First-principles data

formula; case; functional; remark; result
amorphous oxide with a metal composition of In:Ga:Zn = 10:1:1; "O atom (bonded to 4 In; 3.42 Å from the defect) at an O vacancy (charge +2; the missing O was bonded to 2 In and 1 Zn; nearest metals Zn at 2.2 Å, In at 2.3 Å, In at 2.9 Å, Ga at 3.0 Å and In at 3.6 Å)"; HSE06 on r2SCAN geometries; "such values missed their lab check; a learned potential made the glass"; C_Q(¹⁷O) -4.14 MHz
indium zinc oxide (amorphous, 5 In per 1 Zn); O atom (bonded to 3 In at 2.08 to 2.11 Å), defect-free, quenched sample 4; r2SCAN with semicore states; "such values missed their lab check; a learned potential made the glass"; C_Q(¹⁷O) 3.82 MHz
amorphous In-Ga-Zn oxide (In:Ga:Zn = 1:2:1); "O atom (bonded to 1 In and 2 Ga; to 3 Ga without the defect; 3.32 Å from the defect) at an O vacancy (charge 0; the missing O was bonded to 1 In and 2 Ga; nearest metals Ga at 1.4 Å, Ga at 1.5 Å, In at 3.3 Å, In at 3.4 Å and Ga at 3.5 Å)"; HSE06 on r2SCAN geometries; "such values missed their lab check; a learned potential made the glass; includes a lasting rearrangement of the glass"; C_Q(¹⁷O) 3.42 MHz
glassy Ga2O3; "O atom (bonded to 3 Ga; 2.43 Å from the defect) at an O vacancy holding two H (charge +2; as one H on metal and a hydroxyl; the missing O was bonded to 3 Ga; nearest metals Ga at 1.9 Å, Ga at 2.3 Å, Ga at 2.5 Å, Ga at 2.7 Å and Ga at 2.9 Å)"; HSE06 on r2SCAN geometries; "such values missed their lab check; a learned potential made the glass"; C_Q(¹⁷O) 5.15 MHz
amorphous oxide with a metal composition of In:Ga:Zn = 2:1:1; "O atom (bonded to 3 In; 3.33 Å from the defect) at two interstitial H from a split H2 (charge 0; as one H on metal and a hydroxyl; the metals nearest to either H are In at 1.7 Å, Zn at 2.5 Å, Ga at 2.6 Å, In at 2.6 Å and Ga at 3.0 Å)"; r2SCAN; "such values missed their lab check; a learned potential made the glass; the structure isn't a minimum in HSE06"; "C_Q(¹⁷O) 5.16 MHz; quadrupolar asymmetry parameter ηQ 0.34"
amorphous oxide with a metal composition of In:Ga:Zn = 1:1:4; "O atom (bonded to 1 In, 1 Ga and 1 Zn; 3.15 Å from the defect) at an O vacancy (charge +2; the missing O was bonded to 2 In and 2 Zn; nearest metals Zn at 2.2 Å, Zn at 2.2 Å, Ga at 2.7 Å, In at 2.8 Å and In at 2.9 Å)"; LAK on r2SCAN geometries; "such values missed their lab check; a learned potential made the glass"; C_Q(¹⁷O) 3.09 MHz
amorphous oxide with a metal composition of In:Ga:Zn = 1:4:1; "O atom (bonded to 3 Ga; 2.53 Å from the defect) at an O vacancy holding two H (charge +2; as one H on metal and a hydroxyl; the missing O was bonded to 2 Ga and 1 Zn; nearest metals Ga at 1.9 Å, Ga at 2.2 Å, Zn at 2.6 Å, Ga at 3.0 Å and Ga at 3.6 Å)"; r2SCAN; "such values missed their lab check; a learned potential made the glass"; "C_Q(¹⁷O) 6.00 MHz; quadrupolar asymmetry parameter ηQ 0.17"
indium gallium oxide (amorphous, 2 In per 1 Ga); "O atom (bonded to 4 In; 3.98 Å from the defect) at an O vacancy holding one H (charge +1; as H on metal; the missing O was bonded to 3 In and 1 Ga; nearest metals In at 2.2 Å, In at 2.2 Å, In at 2.2 Å, Ga at 2.3 Å and Ga at 4.0 Å)"; HSE06 on r2SCAN geometries; "such values missed their lab check; a learned potential made the glass"; C_Q(¹⁷O) 1.60 MHz